Calculated properties

compound, space group, system, method, remark, surface energy [J/m2]
NaVO3, R3c, (01-15) surface, r²SCAN, -, 0.6
Hf2NiPdGe2, P-4m2, "(001) surface, no spin", r²SCAN, -, 1.8
ScSbTe3, R-3, (01-15) surface, r²SCAN+D4, -, 0.4
BaNi2P8, Fm-3m, "(310) surface, ISPIN = 1", r²SCAN, -, 0.2
ilmenite-type ZnSnO3, R-3, (0001) surface, r²SCAN+rVV10, -, 0.8
Sc4Zr5, R-3m, (01-18) surface, r²SCAN, -, 1.5
PtInTaO6, P4_2nm, (210) surface, r²SCAN, may be polar, 1.6
C1b MnAuSn, -, (210) surface, r²SCAN, -, 1.1
BiScTe, P4/nmm, (110) surface, r²SCAN+rVV10, -, 0.6
rhombohedral Lu6MoO12, R-3, (21-31) surface, r²SCAN, -, 1.0
Ag2HgCl4, Cmmm, (221) surface, r²SCAN+rVV10, -, 0.3
BaCu2Zn9, I41/amd, (301) surface, r²SCAN, -, 1.1
Mg3N2, P6_3/mmc, (10-10) surface, r²SCAN, -, 1.3
NaSr6Mg23, Fm-3m, (110) surface, r²SCAN, -, 0.7
GaSe, Pnnm, (110) surface, r²SCAN, -, 0.3
RbSnBi, I-42d, (102) surface, r²SCAN, -, 0.2
Co7Pt, Fm-3m, (111) surface, r²SCAN, -, 2.1
KIrO2, R-3m, (10-14) surface, r²SCAN, -, 0.9
Li3NiIr5Zn, Cm, "(001) surface, ISPIN = 1", GGA-PBEsol, -, 1.7
CdBe3Se4, Pmn2_1, (210) surface, r²SCAN, -, 0.4
Ba2Ca2Zn3As3F5, P4/nmm, (001) surface, r²SCAN, -, 0.6
CuBe2AlTe4, I-4, (102) surface, r²SCAN, -, 0.4
Ca2Cu3Zn14, R-3m, (11-20) surface, r²SCAN, -, 1.1
CaGeO3, R-3, (11-23) surface, r²SCAN, -, 0.8
Ag2Hg, Immm, (100) surface, r²SCAN, -, 0.7
WReB, Ima2, (100) surface, r²SCAN, -, 3.2
Ag3Au3In, Imm2, (110) surface, r²SCAN, -, 0.7
Cu11Zn4GeSe16, R3m, (0001) surface, r²SCAN, -, 0.4
ScVCoB6, Pmma, "(013) surface, ISPIN = 1", r²SCAN, -, 2.3
c-BN, -, (331) surface, r²SCAN+rVV10, may be polar, 4.3
InAlTe2, I-42d, (213) surface, r²SCAN+rVV10, -, 0.3
Sr2Mn2BiSbH2, P4mm, (100) surface, r²SCAN, -, 0.8